Computed values

| formula | symmetry | theory | computed surface band gap [eV] |
|---|---|---|---|
| Tl3AsS3 | R3m | a search for surface states (r2SCAN+rVV10) | 1.15 |